RuPt5 (space group P4/mmm) by r²SCAN → reflectance (450 nm) 72 %, reflectance (550 nm) 77 %, reflectance (633 nm) 78 %, reflectance (650 nm) 79 %